ordered Rb0.5Li0.5NO3 (space group I-42d) | r2SCAN meta-GGA | formation energy per atom: -1.01 eV atom⁻¹
MoMn3As3 (space group C2/m) | r²SCAN+rVV10 | net spin moment: 0.01 μB/atom
CrWO2Cl4 (space group C2/m) | r²SCAN+U+rVV10 | G-modulus: 32 GPa | Young's modulus E: 79 GPa
ZrRu2O6 (space group Pmn21) | r2SCAN meta-GGA | formation energy per atom: -2.00 eV atom⁻¹
NdHfAl2 (space group R-3m) | r2SCAN meta-GGA | crystal density: 7.16 g cm⁻³ | energy relative to competing phases: 37 meV/atom | DOS at the Fermi level: 0.51 per eV per atom
GeNbO4 (space group Cc) | r2SCAN meta-GGA | formation energy per atom: -2.31 eV atom⁻¹
Zr2SnO6 (space group P-3m1) | r²SCAN+rVV10 | crystal density: 6.73 g cm⁻³ | energy relative to competing phases: 126 meV/atom | cohesive energy: 6.67 eV atom⁻¹
ScPtZn2 (space group Pmmn), (001) facet | r2SCAN meta-GGA | E_surf: 1.39 J m⁻²
Ag3As (space group Imm2) | r²SCAN+rVV10 | formation energy per atom: 0.11 eV atom⁻¹
kesterite Ag2ZnSiS4 | r²SCAN+rVV10 | crystal density: 4.44 g cm⁻³ | energy relative to competing phases: -13 meV/atom | cohesive energy: 3.75 eV atom⁻¹ [measured: Ag2ZnSiS4 (monoclinic, Pc): density = 4.366 g/cm³ (calculated from X-ray cell)]
MgRu3Sb3 (space group P-6m2) | r²SCAN+rVV10 | crystal density: 8.99 g cm⁻³ | energy relative to competing phases: 354 meV/atom | cohesive energy: 4.25 eV atom⁻¹ | DOS at the Fermi level: 0.56 per eV per atom
Zn2SbAs (space group P212121) | r²SCAN+rVV10 | G-modulus: 38 GPa | Young's modulus E: 96 GPa